AlHf (P-6m2, hexagonal), uniaxial strain ∥ [1-100]: -2%
functional: DFT (PBEsol)
mean lateral strain ε_lat: 0.812 %